Simulation summary

Ni2GaAs (Pmn21), (010) surface, 10.9 Å film / r²SCAN / WF: 4.36 eV
Ni$_{3}$Sn$_{2}$(001) surface (#62), 16.4 Å thick / PW91 / WF: 4.41 eV
TiTa$_{2}$Nb$_{2}$N$_{5}$(100) surface (#12), 10.4 Å thick / GGA-PBEsol / WF: 3.43 eV
CuAl$_{4}$(001) surface (#87), 3.9 Å thick / GGA-PBE / WF: 4.32 eV